Calculated properties

clean W(110) vs. a-Si3N4 bearing 4.3 NH2/nm² and 4.3 NH/nm², initial uptake of tetrakis(dimethylamido)hafnium after the inhibitor hexafluoroacetylacetone (enol) (100 Pa; a full layer wherever it stays), gas-phase precursor at a pressure of 10 Pa | transition-state theory on optB88-vdW//r²SCAN+rVV10 (no better than guessing on published processes) (remark: r2SCAN+rVV10 missed its lab check on sticking probabilities; first steps on ideal surfaces, not a film's selectivity; one patch of a glass that a learned potential made; the slab has a lower form; this approach missed its lab check on selectivity; uptake on Si3N4 may be too low; uptake on W(110) is rough) | log10 of the relative uptake rate on W(110) versus Si3N4 at 150 °C 22.5 | log10 of the relative uptake rate on W(110) versus Si3N4 at 250 °C 18.2 | log10 of the relative uptake rate on W(110) versus Si3N4 at 350 °C 15.3